Calculated properties

PBEsol (partly with r2SCAN force constants) + T-matrix predicts that the Ga vacancy in corundum-type gallium(III) oxide (q = -3) (remark: not checked against measurements; the defect's scattering is probably a little low; a charged defect's resonance can depend on the cell's size; the change in the bonds probably reaches beyond the atoms calculated; a lower structure may have been missed; this charge state may not be the stable one) has a f_res,min from the phonon scattering phase shifts, sharp or broad resonance of 3.8 THz.
r2SCAN ΔSCF predicts that a Ga atom (with a share of the trapped electrons; neighbours O at 1.93, 1.96 and 2.01 Å; nearest metal Zn at 2.57 Å; 1.7 Å from the defect) at an O vacancy holding one H (charge -1; as H on metal; the missing O was bonded to 1 Ga and 3 Zn; nearest metals Zn at 1.3 Å, Ga at 1.7 Å, Zn at 2.0 Å, Zn at 2.1 Å and Zn at 3.2 Å) in amorphous oxide of Ga and Zn in the atomic ratio 1:2 (remark: not checked against measurements; a learned potential made the glass; it may ionize in a larger cell; metals trap two of the electrons, and in HSE06 such forms are almost never as stable as charge +1; without the cell's charged background, about 0.2 eV higher per unit of positive charge) has a ΔBE(Ga 2p) relative to the Ga mean in the defect-free film of -0.67 eV.
r2SCAN on HSE06 geometries predicts that vanadium replacing Zr in monoclinic zirconium dioxide (P21/c) (charge 0, spin 1/2, about C1 symmetry, nucleus: O with 3 Zr at 2.07 to 2.17 Å, 2.69 Å from the atom with the most spin) has a nuclear quadrupole coupling constant of ¹⁷O of 1.57 MHz and a spin density integrated over the atom's Voronoi cell of 0.006 electrons.
DD-r2SCAN gives the Zn-Zn pair (Zn_Cu–Zn_Cu) in cubic copper(I) oxide (Cu2O) (Pn-3m) (ground-state configuration in each charge state) (remark: the supercell may bias an open shell's anisotropy; not checked against measurements) a lowest (most negative or least positive) strain derivative of the formation energy among defect orientations, (001) biaxial tension, charge state +1, Fermi level at the valence band maximum of -31 meV/%, a biaxial strain coefficient of the defect formation energy ((001) plane, tensile positive), highest value over all orientations, charge state +1, Fermi energy at the valence-band edge of 13 meV/%, a strain sensitivity of the defect formation energy under [110] uniaxial tensile stress, signed minimum over orientations (q = +1, Fermi level at VBM) of -15 meV/% and an upper limit over orientations of the formation energy vs. tensile strain slope, uniaxial stress along [110], charge +1, Fermi energy at the valence band edge of 4 meV/%.
HSE06 on r2SCAN geometries gives an O atom (bonded to 2 In and 1 Zn; 3.66 Å from the defect) at an O vacancy with two H 4.1 and 4.2 Å away (charge 0; as two H on metals; the missing O was bonded to 4 In; the metals nearest to the vacant site are In at 2.3 Å, In at 2.6 Å, In at 2.6 Å, In at 2.8 Å and Zn at 3.0 Å) in amorphous oxide of In and Zn in the atomic ratio 1:2 (remark: such values missed their lab check; a learned potential made the glass) a ¹⁷O NMR quadrupolar coupling parameter C_Q of 3.82 MHz.
r2SCAN+rVV10 gives the band of the skeletal bend at Ti bonded to three N and three O (mixed with the motion of the slab's own bonds; 5 modes per cell) on TiN(111), with a full layer of O in the places of the next N (0.9 nm² cell) (remark: such values missed their lab check in r2SCAN+rVV10; an idealized termination; less sure, as it couples to atoms that were held) a harmonic wave number of the lowest-energy mode in the band of 311 1/cm and a harmonic vibrational frequency of the band's highest mode of 341 1/cm.
optB86b-vdW on r2SCAN geometries predicts that Ti at a substitutional site (Ti_Au) in cubic gold (Au) (Fm-3m) (remark: not checked against measurements; a moment differs between the k-meshes) has a dissolution energy of Ti, referenced to bulk Ti of -1.17 eV.
r2SCAN meta-GGA predicts that an O atom (bonded to 2 In and 2 Zn; 3.77 Å from the defect) at interstitial H (charge +1; as a hydroxyl; nearest metals Ga at 2.4 Å, In at 2.5 Å, Zn at 2.6 Å, Zn at 2.7 Å and In at 3.2 Å) in a-InGaZnO (In:Ga:Zn = 2:1:3) (remark: not checked against measurements; a learned potential made the glass; includes a lasting rearrangement of the glass; without the cell's charged background, about 0.2 eV higher per unit of positive charge; with the core hole its sign may differ) has an O 1s XPS binding energy shift (initial-state approximation) referenced to the mean of all O sites in the defect-free film of 0.13 eV and an O 1s binding energy shift in the initial-state approximation, relative to the same atom without the defect of 0.14 eV.
r2SCAN+rVV10 gives t-Hf0.5Zr0.5O2:Ba (P42/nmc) with 6.25% Ba on the cation sublattice and 3.12% charge-compensating V_O on the O sublattice (epitaxially strained to the (001) plane of the polar phase at 0% biaxial strain, in its own lowest-energy orientation, single Hf15Zr15Ba2O62 SQS) (remark: the tetragonal cell is distorted, and is tetragonal only on average) a CN_eff(Ba) of 7.4, an average length of bonds to Ba of 2.609 Å, a CN_eff(Hf) of 6.5, an average length of bonds to Hf of 2.125 Å, a CN_eff(Zr) of 6.6 and an average length of bonds to Zr of 2.148 Å.
PBEsol on r2SCAN geometries gives interstitial Pt (Pt_i) in tetragonal Ta4N3 (I4/mmm) (vacancy-ordered rock-salt structure) (remark: not checked against measurements) a dissolution energy of Pt, referenced to bulk Pt of 4.55 eV.
RPBE ΔSCF on r2SCAN+rVV10 geometries predicts that a Hf atom (in a molecule with no bond to the surface; bonded to 4 O) of intact adsorbed Hf(OMe)4 on Ru(0001) with 1 ML of H in fcc sites (coverage = 0.99/nm2) (remark: its lab check passed, but had no case like this; its calibration, in a metal, may not carry over; the hole is probably overscreened in this small cell; less sure for a transition metal in a compound) has a Hf 4f7/2 core-level binding energy relative to EF (calibrated against one experimental peak) of 15.96 eV.
r2SCAN meta-GGA predicts that an O atom (bonded to 1 In, 1 Ga and 2 Zn; 3.85 Å from the defect) at an O vacancy holding two H (charge +2; as one H on metal and a hydroxyl; the missing O was bonded to 3 Ga; nearest metals Ga at 1.5 Å, Zn at 2.9 Å, Ga at 3.0 Å, Ga at 3.0 Å and Ga at 3.0 Å) in a-InGaZnO (In:Ga:Zn = 1:4:1) (remark: such values missed their lab check; a learned potential made the glass; includes a lasting rearrangement of the glass) has a ¹⁷O NMR quadrupolar coupling parameter C_Q of -2.53 MHz and a ηQ of 0.83.
HSE06 hybrid DFT gives the Ti-vacancy pair (Ti_Mg–V_Mg) in magnesium oxide (MgO) (charge -1, spin 1/2, about Cs symmetry, nucleus: O with 5 Mg at 2.11 to 2.16 Å and 1 Ti at 2.14 Å, 2.14 Å from the atom with the most spin) an isotropic part of the ¹⁷O hyperfine tensor of 1.22 MHz, an anisotropic part b of the ¹⁷O hyperfine interaction (A∥ = a_iso + 2b) of -0.70 MHz, a nuclear quadrupole coupling constant of ¹⁷O of -0.66 MHz, a quadrupolar asymmetry parameter ηQ of 0.49, a spin density integrated over the atom's Voronoi cell of 0.004 electrons and a spin-up minus spin-down p occupation in the atom's PAW sphere of -0.002 electrons.
rev-vdW-DF2 predicts that H2O2* → OOH* + H* on Ir(111) with 2.5 Me-amd per nm² (1.61 nm² cell, Me-amd: N,N'-dimethylacetamidinate) (remark: this method missed its lab check on clean surfaces' barriers; any barrier to entering the layer is left out) has an ETS − E(gas-phase reactant) of -0.45 eV.
optB86b-vdW on r2SCAN geometries gives vacancy-assisted Rh migration in trigonal Ni2Al3 (P-3m1) (on the Al sublattice, in a pair with one Al vacancy) (remark: not checked against measurements; activation energies built on it missed their lab check) a migration energy in the (001) plane of 1.40 eV, an upper-bound activation energy for migration in three dimensions of 1.63 eV and a highest transition-state energy among the impurity hops, referenced to the ground-state impurity–vacancy complex of 1.43 eV.
RPBE//rev-vdW-DF2 gives AlH(CH3)2* → AlH(CH3)* + CH3* on Cl-precovered (7.8 nm⁻²) Al/Ir-terminated IrAl(110) (surface cell area 1.02 nm²) (remark: this method puts whole depositions too far uphill; an adsorbed state may be short-lived; it may split as it lands; the layer rearranges into a higher form than its reference, and a lower one may exist) a reaction energy at infinite separation of the adsorbed species of -0.08 eV.
HSE06 on r2SCAN geometries gives an O atom (bonded to 3 Ga; 2.73 Å from the defect) at an O vacancy (charge +2; the missing O was bonded to 1 In and 3 Ga; nearest metals Ga at 2.2 Å, Ga at 2.3 Å, Ga at 2.3 Å, In at 2.7 Å and Ga at 3.0 Å) in amorphous In-Ga oxide (In:Ga = 1:1) (remark: such values missed their lab check; a learned potential made the glass) a ¹⁷O NMR quadrupolar coupling parameter C_Q of 6.34 MHz.
LAK on r2SCAN geometries predicts that an In atom (bonded to 6 O; 2.74 Å from the defect) at an O vacancy holding one H (charge +1; as H on metal; the missing O was bonded to 4 In; nearest metals In at 2.0 Å, In at 2.4 Å, In at 2.5 Å, In at 2.7 Å and Zn at 3.1 Å) in amorphous oxide of In and Zn in the atomic ratio 5:1 (remark: such values missed their lab check, which had only other elements; a learned potential made the glass) has a C_Q (e²qQ/h) of ¹¹⁵In of 260 MHz.
DFT-LDA gives nitrogen-doped HfO2, monoclinic P21/c polymorph, 3.12% anion-site substitution, 1.56% of O sites vacant as compensation (pseudomorphic to the polar phase's (001) plane biaxially strained by -2%, adopting its own minimum-energy orientation, Hf32O61N2 cell) (remark: not checked against measurements) a pseudocubic lattice parameter, shortest axis of 4.880 Å, a median of the three pseudocubic lattice parameters of 5.075 Å and a length of the longest pseudocubic cell edge of 5.307 Å.
r2SCAN+rVV10 predicts that the reaction Si-O + H2S → Si-SH + H-O of one molecule with one Si-O bond in amorphous-phase Si2N2O (at the TS for a typical Si–O bond with length 1.64 Å and Si–O–Si angle 114°, attacked Si having 1 O and 3 N neighbors, leaving O having 2 Si) (remark: a learned potential made the glass; the highest of 2 saddles; the attacked bond doesn't fully break) has an imag. freq. (rest of host fixed) of 329 1/cm, a Si···O separation of the attacked centre and the leaving atom of 1.89 Å, a distance of the molecule's sulfur atom from the attacked silicon atom of 2.37 Å, a d(S_molecule–H_transferred) of 1.82 Å and a leaving O–transferred H separation of 1.08 Å.
r2SCAN meta-GGA predicts that interstitial H next to interstitial H in HfZrO4 (Pc) (polar orthorhombic phase, Hf and Zr in alternate (001) planes, charge -2, C1 symmetry, local vibrational mode: the 5th highest of 6, shared by the defect's H and H) has a harmonic wavenumber ν̃ of 1045 1/cm.
PBEsol on HSE06 geometries gives the N-Sr pair (N_O–Sr_Hf) in ferroelectric orthorhombic hafnia (charge 0, spin 1/2, on the O site with 3 Hf at a mean 2.10 Å, about C1 symmetry, nucleus: O with 1 N at 1.38 Å and 4 Hf at 2.25 to 2.66 Å, 1.38 Å from the atom with the most spin) (remark: the electron may be partly the host's own) an isotropic part of the ¹⁷O hyperfine tensor of -6.24 MHz, an anisotropic part b of the ¹⁷O hyperfine interaction (A∥ = a_iso + 2b) of -26.7 MHz, a nuclear quadrupole coupling constant of ¹⁷O of -10.8 MHz and a spin density integrated over the atom's Voronoi cell of 0.155 electrons.
LAK on r2SCAN geometries predicts that an O atom (bonded to 1 In, 2 Ga and 1 Zn; 3.40 Å from the defect) at an O vacancy holding one H (charge -1; as H on metal; the missing O was bonded to 1 In and 2 Zn; nearest metals Zn at 1.7 Å, Zn at 1.9 Å, In at 2.3 Å, Ga at 3.3 Å and Ga at 3.7 Å) in a-InGaZnO (In:Ga:Zn = 1:2:1) (remark: such values missed their lab check; a learned potential made the glass; metals trap two of the electrons, and in HSE06 such forms are almost never as stable as charge +1) has a ¹⁷O NMR quadrupolar coupling parameter C_Q of -2.23 MHz.
rev-vdW-DF2 gives N(CH3)2 on Al-terminated γ-TiAl(110) with 8.8 C nm⁻² preadsorbed (surface cell area 1.37 nm²) (remark: this method missed its lab check on clean surfaces; the surface itself rearranges; the layer rearranges into a lower form than its reference; an adsorbed state may be short-lived; may include a further rebuilding of the surface; the layer is metastable) a formation energy referenced to gas-phase CH4, NH3 and H2 of -0.02 eV and a ΔE_ads relative to the clean surface (positive = weaker adsorption) of -0.94 eV.